| formula | case | functional | remark | EB(O 1s) − EB(O 1s, perfect crystal) [eV] |
|---|---|---|---|---|
| low quartz (SiO2) | Zr substituting for Si next to Li at an interstitial site, charge +1, atom: O with 1 Si at 1.63 Å, 1 Li at 1.97 Å and 1 Zr at 1.99 Å, 2.0 Å from the defect | HSE06 ΔSCF on r²SCAN geometries | such values missed their lab check | 0.43 |